First-principles data

crystal & system & method & remark & ionisation potential shift relative to the clean slab (measured from the bulk valence band maximum, averaged over the two faces) [eV] \\
\hline
free-standing ZrO2 slab (parent phase: polar orthorhombic Pca21, orientation: (101), cation layers: 8) & P ∥ c, 1 H2O(ads) per face and 1 H⁺ transferred (+ face → − face) per 37 Å² cell & one-shot HSE06 on r2SCAN+rVV10 orbitals and geometries & not checked against measurements; sensitive to the arrangement of H & -0.34 \\